Crystal  Symmetry  Method  Reflectance (450 nm) [%]  Reflectance (550 nm) [%]  Reflectance (633 nm) [%]  Reflectance (650 nm) [%]
CaY3Te4  Cmmm  r2SCAN+rVV10  16  9  22  26